First-principles data

(001)-oriented Fe4NiPd4 surface (I4/mmm), 3.6 Å slab by HISS -> net spin moment 1.81 μB per atom
(100)-oriented thallium nickelate surface (Pnma), 5.3 Å slab by DFT (r2SCAN) -> net spin moment 0.20 μB per atom
MnPt2Se6 (C2/m), 2D sheet, 2L by DFT (r2SCAN) -> net spin moment 0.33 μB per atom
Fe4Co3, (001) film, about 10 Å thick ({100} on the underlying cubic axes), with Cr for the outermost Fe by hybrid DFT (HSE06) -> net spin moment 2.52 μB per atom
(11-20)-oriented O6SnV2 surface (P-31m), 7.3 Å slab by DFT (PBEsol) -> net spin moment 0.00 μB per atom
NpSb2Y (P4/mmm) by WC -> net spin moment 0.98 μB per atom
(101)-oriented chromium(III) nitride surface (I4/m), 8.5 Å slab by DFT (PBEsol) -> net spin moment 0.38 μB per atom
Bi8Eu3Mg4Sr (Amm2) by HSEsol -> net spin moment 1.31 μB per atom
S4SnV (P2/c), 2D sheet, 1-layer by HSE06+D3(BJ) -> net spin moment 0.17 μB per atom
CrMnAl2 (P4mm), (110) surface, 4.1 Å film by optB86b-vdW -> net spin moment 0.12 μB per atom
Co2Ni (I41/amd), (001) surface, 10.3 Å film by DFT (PBEsol) -> net spin moment 1.37 μB per atom
(11-20)-oriented Co3Ni2Pt surface (P3m1), 5.1 Å slab by DFT (r2SCAN) -> net spin moment 1.32 μB per atom